First-principles data

CuFeSb (P4/nmm, no. 129), (100) slab, 7.7 Å film by r2SCAN => ⟨d_NN⟩ 2.579 angstrom, height difference between the highest and lowest nuclei in the film 6.168 angstrom, separation of the closest pair of atoms 2.494 angstrom
AgCdInSe3 (Cm), (010) surface, 10.7 Å film by HSE06 => ⟨d_NN⟩ 2.580 angstrom, height difference between the highest and lowest nuclei in the film 9.318 angstrom, separation of the closest pair of atoms 2.507 angstrom
Ba2Pd6GaAs (R-3m, no. 166), (10-10) slab, 7.6 Å film by r2SCAN => ⟨d_NN⟩ 2.583 angstrom, height difference between the highest and lowest nuclei in the film 6.659 angstrom, separation of the closest pair of atoms 2.310 angstrom
WRh (P4/mmm, no. 123), (110) slab, 9.7 Å film by r2SCAN => ⟨d_NN⟩ 2.658 angstrom, height difference between the highest and lowest nuclei in the film 7.614 angstrom, separation of the closest pair of atoms 2.612 angstrom
Sr2In3Bi2 (C2/m, no. 12), (110) slab, 14.2 Å film by PBEsol => ⟨d_NN⟩ 3.073 angstrom, height difference between the highest and lowest nuclei in the film 12.33 angstrom, separation of the closest pair of atoms 2.882 angstrom
Sc5GeS4, (110) film, about 12 Å thick ({210} on the underlying cubic axes), with Lu for the outermost Sc by PBEsol => ⟨d_NN⟩ 2.530 angstrom, geometric thickness (center to center of the outermost atoms) 10.87 angstrom, first-neighbor distance from a substitutional site to the film's host atoms 2.477 angstrom
Mg4Cu5Zn (P4/mmm, no. 123), (110) slab, 8.7 Å film by r2SCAN => ⟨d_NN⟩ 2.582 angstrom, height difference between the highest and lowest nuclei in the film 7.256 angstrom, separation of the closest pair of atoms 2.472 angstrom
Ga2AlB2As5 (R3m, no. 160), (11-20) slab, 3.7 Å film by r2SCAN => ⟨d_NN⟩ 2.178 angstrom, height difference between the highest and lowest nuclei in the film 2.781 angstrom, separation of the closest pair of atoms 1.957 angstrom
RuIrCu, slab cut parallel to the (101) plane, about 10 Å thick, with Ag for the outermost Cu by PBEsol => ⟨d_NN⟩ 2.564 angstrom, geometric thickness (center to center of the outermost atoms) 9.770 angstrom, first-neighbor distance from a substitutional site to the film's host atoms 2.599 angstrom
Ti6Co7 (R-3m, no. 166), (10-11) slab, 8.1 Å film by r2SCAN (remark: doubtful) => ⟨d_NN⟩ 2.463 angstrom, height difference between the highest and lowest nuclei in the film 7.481 angstrom, separation of the closest pair of atoms 2.316 angstrom
YScO3 (R-3), (10-11) surface, 13.6 Å film by HSE06 => ⟨d_NN⟩ 2.068 angstrom, height difference between the highest and lowest nuclei in the film 12.97 angstrom, separation of the closest pair of atoms 1.928 angstrom
Heusler MnRu2Ga (Fm-3m, no. 225), (110) slab, 6.3 Å film by r2SCAN (remark: not the ground state) => ⟨d_NN⟩ 2.528 angstrom, height difference between the highest and lowest nuclei in the film 4.540 angstrom, separation of the closest pair of atoms 2.465 angstrom
Zr3MnAl3Si2 (P-62m, no. 189), (10-10) slab, 11.4 Å film by r2SCAN => ⟨d_NN⟩ 2.565 angstrom, height difference between the highest and lowest nuclei in the film 9.989 angstrom, separation of the closest pair of atoms 2.494 angstrom
HfZr2SiC4 (P3m1, no. 156), (11-20) slab, 3.4 Å film by HSE06 => ⟨d_NN⟩ 1.969 angstrom, height difference between the highest and lowest nuclei in the film 1.886 angstrom, separation of the closest pair of atoms 1.760 angstrom
KAuBr3, (100) film, about 11 Å thick (on the ordered crystal's own axes), with I for the outermost Br by PBEsol => ⟨d_NN⟩ 2.654 angstrom, geometric thickness (center to center of the outermost atoms) 10.95 angstrom
Zr4PdAu (P4/mmm), (110) surface, 9.3 Å film by r2SCAN => ⟨d_NN⟩ 2.831 angstrom, height difference between the highest and lowest nuclei in the film 6.944 angstrom, separation of the closest pair of atoms 2.712 angstrom